Simulation summary

[transition-state theory on rev-vdW-DF2//r2SCAN+rVV10] hydrogen-passivated silicon (001) 2×1 surface at +1.5% strain parallel to the surface, reaction PH3(g) + H* → PH2* + H2(g) (exchange with a surface group; the two bonds swap partners) at a surface Si atom, 2.44 nm² supercell (remark: not checked against measurements): log10 of the rate of crossing the barrier in s⁻¹ (from the gas at 1 Torr, per free site, 400 °C) = -10.8, log10 of the rate of crossing the barrier in s⁻¹ (from the gas at 1 Torr, per free site, 600 °C) = -7.6, log10 of the rate of crossing the barrier in s⁻¹ (from the gas at 1 Torr, per free site, 800 °C) = -5.5, log10 of the rate of crossing the barrier in s⁻¹ (from the gas at 1 Torr, per free site, 1000 °C) = -4.1, log10 of the rate constant of crossing the barrier in s⁻¹ (from the adsorbed state, 400 °C) = -2.7